DFT results

solid Y2(C4H14NSi2)6 (C4H14NSi2 has SMILES C[SiH](C)[N-][SiH](C)C), P-1 molecular crystal with 2 formula units in the primitive unit cell | r²SCAN+rVV10//rev-vdW-DF2 (remark: the same calculation in rev-vdW-DF2 missed its lab check on differences between like compounds; melting and decomposition are ignored) | log10(p_vap/Pa) at 25 °C -6.4 | log10(p_vap/Pa) at 100 °C -0.6 | log10(p_vap/Pa) at 150 °C 2.1 | log10(p_vap/Pa) at 200 °C 4.3 | sublimation temperature at 1 Torr vapor pressure 423 K